[transition-state theory on r²SCAN+rVV10] O-Ru(cymene)(chd·H)*-decorated amorphous HfO2 (6.7 OH per nm²), made by O-H* + Ru(cymene)(chd) → O-Ru(cymene)(chd·H)*, reaction Ru(cymene)(chd·H)* + H2 → RuH(cymene)* + chd·H2, 1.19 nm² supercell, gas pressure 10 Pa (remark: not checked against measurements; a lower path may exist; an unconfirmed saddle; one patch of a glass that a learned potential made; with estimated vibrations): Arrhenius activation energy of the reaction from the adsorbed state (250 °C) = 1.23 eV, log10 of the prefactor of the reaction from the adsorbed state in s⁻¹ (250 °C) = 12.6, log10 of the rate constant of the reaction from the adsorbed state in s⁻¹ (250 °C) = 0.7, log10 of the reaction probability per collision (250 °C) = -13.1
[transition-state theory on r²SCAN+rVV10] α-cristobalite SiO2(101) (Si-H coverage 4.9 nm⁻²), reaction Mo(CO)6 → Mo(CO)5* + CO, 1.63 nm² supercell, gas pressure 10 Pa (remark: this method missed its lab check on sticking probabilities; a lower path may exist; the saddle may be that of another motion): Arrhenius activation energy of the reaction from the adsorbed state (250 °C) = 1.57 eV, log10 of the prefactor of the reaction from the adsorbed state in s⁻¹ (250 °C) = 13.4, log10 of the rate constant of the reaction from the adsorbed state in s⁻¹ (250 °C) = -1.7, log10 of the reverse rate constant in s⁻¹ (250 °C) = 8.6, log10 of the reaction probability per collision (250 °C) = -15.4
[transition-state theory on r²SCAN+rVV10] Ru(0001) + (2×2)-O_hcp at θ = 1/4, reaction Ru(tmm)(CO)3 → C7H5O3Ru* + H* (by C-H scission, on the surface's metal atoms; Ru(tmm)(CO)3 = tricarbonyl(trimethylenemethane)ruthenium) at a full inhibitor layer of aniline (bound by aniline → C6H6N* + ½ H2; 4.0 per nm²), 1.76 nm² supercell, gas pressure 10 Pa (remark: not checked against measurements; an unconfirmed saddle; includes a rearrangement of the surface; the inhibitors move aside, over an unknown barrier; with estimated vibrations): Arrhenius activation energy of the reaction from the adsorbed state (250 °C) = 1.89 eV, log10 of the prefactor of the reaction from the adsorbed state in s⁻¹ (250 °C) = 11.0, log10 of the rate constant of the reaction from the adsorbed state in s⁻¹ (250 °C) = -7.2, log10 of the reverse rate constant in s⁻¹ (250 °C) = 11.8, log10 of the reaction probability per collision (250 °C) = -20.7
[transition-state theory on rev-vdW-DF2//r²SCAN+rVV10] hydroxylated rutile-type SnO2(110) with 4.7 μ1-OH and 4.7 μ2-OH per nm², reaction O-H* + RuCp2 → O-Ru(C5H5)* + CpH (RuCp2 = bis(cyclopentadienyl)ruthenium), 1.29 nm² supercell, gas pressure 10 Pa (remark: this method missed its lab check on sticking probabilities; an electron probably moves on adsorption; other bonds change too; sensitive to the slab's thickness): Arrhenius activation energy of the reaction from the adsorbed state (250 °C) = 1.67 eV, log10 of the rate constant of the reaction from the adsorbed state in s⁻¹ (250 °C) = -3.6
[transition-state theory on r²SCAN+rVV10] bare TiN(100) surface, reaction Mn(EtCp)2 → Mn(EtCp)* + EtCp* (Mn(EtCp)2 = bis(ethylcyclopentadienyl)manganese), 1.16 nm² supercell, gas pressure 10 Pa (remark: this method missed its lab check on sticking probabilities; a higher saddle may lie on the way; a lower path may exist; a structure isn't fully relaxed; crowded by its periodic images; the adsorbed molecule has a nearly broken bond): Arrhenius activation energy of the reaction from the adsorbed state (250 °C) = 0.03 eV, log10 of the prefactor of the reaction from the adsorbed state in s⁻¹ (250 °C) = 12.3, log10 of the rate constant of the reaction from the adsorbed state in s⁻¹ (250 °C) = 11.9
[transition-state theory on rev-vdW-DF2//r²SCAN+rVV10] amorphous Al2O3 with 7.2 OH per nm², reaction O-H* + InCp → O-In* + CpH (InCp = (cyclopentadienyl)indium) at a full inhibitor layer of (dimethylamino)trimethylsilane (bound by SiMe3(NMe2) + H* → SiC3H9* + C2H7N; 2.7 per nm²), 1.11 nm² cell, gas at 10 Pa (remark: not checked against measurements; one patch of a glass that a learned potential made; the slab has a lower form; with estimated vibrations): Arrhenius activation energy of the reaction from the adsorbed state (250 °C) = 0.82 eV, log10 of the rate constant of the reaction from the adsorbed state in s⁻¹ (250 °C) = 4.5, log10 of the reverse rate constant in s⁻¹ (250 °C) = 3.9, log10 of the reaction probability per collision (250 °C) = -8.2
[transition-state theory on r²SCAN+rVV10] clean (111) surface of copper, reaction Ru(EtCp)2 → C14H17Ru* + H* (by C-H scission; Ru(EtCp)2 = bis(ethylcyclopentadienyl)ruthenium) at a full inhibitor layer of butylsilane (bound by SiH3(nBu) → SiC4H11* + ½ H2; 6.1 per nm²), 1.48 nm² supercell, gas pressure 10 Pa (remark: not checked against measurements; a surface atom is drawn up, over an unknown barrier; from a constrained structure, not a true saddle; with estimated vibrations): Arrhenius activation energy of the reaction from the adsorbed state (250 °C) = 5.07 eV, log10 of the prefactor of the reaction from the adsorbed state in s⁻¹ (250 °C) = 13.9, log10 of the rate constant of the reaction from the adsorbed state in s⁻¹ (250 °C) = -34.9, log10 of the reaction probability per collision (250 °C) = -49.9
[transition-state theory on r²SCAN+rVV10] clean (110) surface of tungsten, reaction [C3H2N2]H* + MoCl5 → [C3H2N2]MoCl4* + HCl at a full inhibitor layer of imidazole (bound by imidazole → C3H3N2* + ½ H2; 6.1 per nm²), 1.48 nm² supercell, gas pressure 10 Pa (remark: not checked against measurements; each molecule is taken to wait as the bound ion; from a constrained structure, not a true saddle; the adsorbed precursor is ionized, so this holds only at about one per cell; with estimated vibrations): Arrhenius activation energy of the reaction from the adsorbed state (400 °C) = 1.89 eV, log10 of the prefactor of the reaction from the adsorbed state in s⁻¹ (400 °C) = 11.4, log10 of the rate constant of the reaction from the adsorbed state in s⁻¹ (400 °C) = -2.8
[transition-state theory on rev-vdW-DF2//r²SCAN+rVV10] dimerized Si(100)-(2×1) slab bearing one OH per dimer along one side of the row and one H per dimer along the other, reaction Si-H* + MoCl5 → Si-Cl* + MoHCl4 at a full inhibitor layer of (dimethylamino)trimethylsilane (bound by SiMe3(NMe2) + H* → SiC3H9* + C2H7N; 3.4 per nm²), 1.18 nm² supercell, gas pressure 10 Pa (remark: not checked against measurements; from a constrained structure, not a true saddle; with estimated vibrations): Arrhenius activation energy of the reaction from the adsorbed state (400 °C) = 3.83 eV, log10 of the rate constant of the reaction from the adsorbed state in s⁻¹ (400 °C) = -16.2, log10 of the reaction probability per collision (400 °C) = -29.3
[transition-state theory on r²SCAN+rVV10] H-covered Si0.5Ge0.5(100)-(2×1) in which both atoms of every dimer carry one H each, reaction Ge-H* + MoOCl4 → Ge-MoOCl3* + HCl, 1.22 nm² supercell, gas pressure 10 Pa (remark: this method missed its lab check on sticking probabilities; an electron probably moves on adsorption; one random arrangement of the alloy; with estimated vibrations): Arrhenius activation energy of the reaction from the adsorbed state (250 °C) = 0.89 eV, log10 of the prefactor of the reaction from the adsorbed state in s⁻¹ (250 °C) = 13.1, log10 of the rate constant of the reaction from the adsorbed state in s⁻¹ (250 °C) = 4.5
[transition-state theory on rev-vdW-DF2//r²SCAN+rVV10] clean c-TaN(100), distorted, reaction MoO2Cl2 → MoO2Cl* + Cl* at a full inhibitor layer of pyridine (bound by pyridine → C5H4N* + ½ H2; 5.2 per nm²), less one molecule per cell,, 1.54 nm² supercell, gas pressure 10 Pa (remark: not checked against measurements; a lower path may exist; from a constrained structure, not a true saddle; its electronic state is in doubt; the ideal slab's distortion is peculiar to this cell; the top may be a constrained point on the way into the layer; with estimated vibrations): Arrhenius activation energy of the reaction from the adsorbed state (400 °C) = 2.32 eV, log10 of the rate constant of the reaction from the adsorbed state in s⁻¹ (400 °C) = -1.9, log10 of the reverse rate constant in s⁻¹ (400 °C) = 1.6, log10 of the forward rate per site in s⁻¹, ignoring the reverse reaction (400 °C) = -1.9
[transition-state theory on optB88-vdW//r²SCAN+rVV10] clean (110) surface of molybdenum, reaction MoF6 → MoF5* + F* at a full inhibitor layer of 3-hexyne (bound by hexyne → C6H9* + ½ H2; 3.3 per nm²), 1.54 nm² supercell, gas pressure 10 Pa (remark: not checked against measurements; from a constrained structure, not a true saddle; the adsorbed precursor is ionized, so this holds only at about one per cell; the rate leaves out the wait in a deeper state, so may be far too fast; the top may be a constrained point on the way into the layer; with estimated vibrations): Arrhenius activation energy of the reaction from the adsorbed state (400 °C) = 0.96 eV, log10 of the forward rate per site in s⁻¹, ignoring the reverse reaction (400 °C) = 3.3
[transition-state theory on optB88-vdW//r²SCAN+rVV10] NH2/NH-terminated amorphous Si3N4 (4.3 NH2/nm², 4.3 NH/nm²), reaction N-H* + Ru(tmm)(CO)3 → N-Ru(CO)3(tmm·H)* (Ru(tmm)(CO)3 = tricarbonyl(trimethylenemethane)ruthenium) at a full inhibitor layer of pinacolborane (bound by HBpin + H* → BC6H12O2* + H2; 1.7 per nm²), 1.16 nm² supercell, gas pressure 10 Pa (remark: not checked against measurements; its edge-sharing tetrahedra may be unusually reactive; one patch of a glass that a learned potential made; the slab has a lower form; with estimated vibrations): Arrhenius activation energy of the reaction from the adsorbed state (250 °C) = 1.23 eV, log10 of the rate constant of the reaction from the adsorbed state in s⁻¹ (250 °C) = 1.3, log10 of the reverse rate constant in s⁻¹ (250 °C) = 8.2, log10 of the forward rate per site in s⁻¹, ignoring the reverse reaction (250 °C) = -5.9
[transition-state theory on r²SCAN+rVV10] unpassivated (010)-oriented NiSi (Pnma axes, with b the smallest lattice constant), reaction Hf(NEtMe)4 → HfC9H24N3* + C3H8N* (Hf(NEtMe)4 = tetrakis(ethylmethylamido)hafnium), 2.26 nm² supercell, gas pressure 10 Pa (remark: this method missed its lab check on sticking probabilities; the slab has a lower form): Arrhenius activation energy of the reaction from the adsorbed state (250 °C) = 0.28 eV, log10 of the prefactor of the reaction from the adsorbed state in s⁻¹ (250 °C) = 13.2, log10 of the rate constant of the reaction from the adsorbed state in s⁻¹ (250 °C) = 10.5, log10 of the reverse rate constant in s⁻¹ (250 °C) = 5.2, log10 of the reaction probability per collision (250 °C) = 0.0
[transition-state theory on r²SCAN+rVV10] wurtzite CoO(0001) with 5.7 bridging OH per nm² (a model of native cobalt oxide), reaction [C4H9O3P]H* + HfCl4 → [C4H9O3P]HfCl3* + HCl at a full inhibitor layer of butylphosphonic acid (bound by BuPO3H2 → PC4H10O3* + H*; 2.8 per nm²), 1.40 nm² supercell, gas pressure 10 Pa (remark: not checked against measurements; from a constrained structure, not a true saddle; the rate leaves out the wait in a deeper state, so may be far too fast; the top is only an upper limit; the top may be a constrained point on the way into the layer; with estimated vibrations): Arrhenius activation energy of the reaction from the adsorbed state (250 °C) = 0.62 eV, log10 of the prefactor of the reaction from the adsorbed state in s⁻¹ (250 °C) = 13.1, log10 of the reaction probability per collision (250 °C) = 0.0
[transition-state theory on r²SCAN+rVV10] amorphous MoO3 with 4.1 OH per nm² (a model of molybdenum's native oxide), reaction Ru(EtCp)2 → C14H17Ru* + H* (by C-H scission; Ru(EtCp)2 = bis(ethylcyclopentadienyl)ruthenium) at a full inhibitor layer of (dimethylamino)trimethylsilane (bound by SiMe3(NMe2) + H* → SiC3H9* + C2H7N; 2.7 per nm²), less one molecule per cell,, 1.46 nm² cell, gas at 10 Pa (remark: not checked against measurements; a lower path may exist; a surface atom is drawn up, over an unknown barrier; from a constrained structure, not a true saddle; one patch of a glass that a learned potential made; with estimated vibrations): Arrhenius activation energy of the reaction from the adsorbed state (250 °C) = 1.15 eV, log10 of the prefactor of the reaction from the adsorbed state in s⁻¹ (250 °C) = 13.6, log10 of the rate constant of the reaction from the adsorbed state in s⁻¹ (250 °C) = 2.5, log10 of the reverse rate constant in s⁻¹ (250 °C) = 10.4, log10 of the forward rate per site in s⁻¹, ignoring the reverse reaction (250 °C) = -1.9
[transition-state theory on ωB97M-V//r²SCAN+rVV10] model native oxide of W: a-WO3, 4.1 OH nm⁻², reaction C2H5O* + H2O → EtOH + OH* at a full inhibitor layer of ethanol (bound by EtOH + OH* → C2H5O* + H2O; 3.4 per nm²), 1.46 nm² supercell, gas pressure 10 Pa (remark: r2SCAN+rVV10 missed its lab check on layers' densities and losses; a lower path may exist; one patch of a glass that a learned potential made): Arrhenius activation energy of the reaction from the adsorbed state (250 °C) = 1.48 eV, log10 of the rate constant of the reaction from the adsorbed state in s⁻¹ (250 °C) = 0.9, log10 of the reverse rate constant in s⁻¹ (250 °C) = 9.3, log10 of the reaction probability per collision (250 °C) = -11.7
[transition-state theory on rev-vdW-DF2//r²SCAN+rVV10] pristine Si–Co–Si trilayer-terminated CoSi2(111), reaction [C6H5N]H* + Hf(NMe2)4 → [C6H5N]Hf(NMe2)3* + HNMe2 (Hf(NMe2)4 = tetrakis(dimethylamido)hafnium) at a full inhibitor layer of aniline (bound by aniline → C6H6N* + H*; 3.6 per nm²), less one molecule per cell,, 1.10 nm² supercell, gas pressure 10 Pa (remark: not checked against measurements; an unconfirmed saddle; the true top may be higher; with estimated vibrations): Arrhenius activation energy of the reaction from the adsorbed state (250 °C) = 0.70 eV, log10 of the rate constant of the reaction from the adsorbed state in s⁻¹ (250 °C) = 0.7, log10 of the reaction probability per collision (250 °C) = -11.7
[transition-state theory on r²SCAN+rVV10] hydroxylated (0001) face of hexagonal La2O3 at an areal OH density of 10.0 nm⁻², reaction [C6H6N]* + MoO2Cl2 → Cl* + [C6H6N]MoO2Cl at a full inhibitor layer of aniline (bound by aniline + OH* → C6H6N* + H2O; 3.3 per nm²), 1.20 nm² supercell, gas pressure 10 Pa (remark: not checked against measurements; from a constrained structure, not a true saddle; the constraint may raise the top; the slab has a lower form; the surface has many forms, and lower ones may exist; with estimated vibrations): Arrhenius activation energy of the reaction from the adsorbed state (400 °C) = 0.45 eV, log10 of the prefactor of the reaction from the adsorbed state in s⁻¹ (400 °C) = 11.3, log10 of the rate constant of the reaction from the adsorbed state in s⁻¹ (400 °C) = 7.9, log10 of the reaction probability per collision (400 °C) = -3.6
[transition-state theory on rev-vdW-DF2//r²SCAN+rVV10] a-InGaZnO4 with an OH site density of 6.9 sites/nm², reaction O-H* + Hf(OtBu)4 → O-Hf(OtBu)3* + tBuOH (Hf(OtBu)4 = tetrakis(tert-butoxo)hafnium), 2.33 nm² supercell, gas pressure 10 Pa (remark: this method missed its lab check on sticking probabilities; includes a rearrangement of the surface; one patch of a glass that a learned potential made; the adsorbed molecule has a nearly broken bond; the slab has a lower form): Arrhenius activation energy of the reaction from the adsorbed state (250 °C) = 0.12 eV, log10 of the rate constant of the reaction from the adsorbed state in s⁻¹ (250 °C) = 10.6
[transition-state theory on r²SCAN+rVV10] clean TiSi2(001) with the C54 structure, reaction C4H12NSi* + H2O → C4H13NSi + OH* at a full inhibitor layer of bis(dimethylamino)dimethylsilane (bound by SiMe2(NMe2)2 → SiC4H12N* + C2H6N*; 1.3 per nm²), 1.57 nm² supercell, gas pressure 10 Pa (remark: this method missed its lab check on layers' densities and losses; the slab has a lower form): Arrhenius activation energy of the reaction from the adsorbed state (250 °C) = 0.49 eV, log10 of the prefactor of the reaction from the adsorbed state in s⁻¹ (250 °C) = 12.5, log10 of the rate constant of the reaction from the adsorbed state in s⁻¹ (250 °C) = 7.8, log10 of the reverse rate constant in s⁻¹ (250 °C) = 2.5, Arrhenius activation energy of desorption of the gaseous product (250 °C) = 1.12 eV, log10 of the prefactor of desorption of the gaseous product in s⁻¹ (250 °C) = 19.2
[transition-state theory on r²SCAN+rVV10] clean (111) surface of iridium, reaction MoCl5 → MoCl4* + Cl* at a full inhibitor layer of aniline (bound by aniline → aniline*; 1.3 per nm²), less one molecule per cell,, 1.59 nm² supercell, gas pressure 10 Pa (remark: not checked against measurements; with estimated vibrations): Arrhenius activation energy of the reaction from the adsorbed state (400 °C) = 0.37 eV, log10 of the prefactor of the reaction from the adsorbed state in s⁻¹ (400 °C) = 13.2, log10 of the rate constant of the reaction from the adsorbed state in s⁻¹ (400 °C) = 10.4, log10 of the reverse rate constant in s⁻¹ (400 °C) = 10.1, log10 of the forward rate per site in s⁻¹, ignoring the reverse reaction (400 °C) = 4.1